Simulation summary

With MACE-MPA-0 (machine-learned potential), we obtain for BiNiRe (space group F-43m) a bulk modulus of 124 GPa.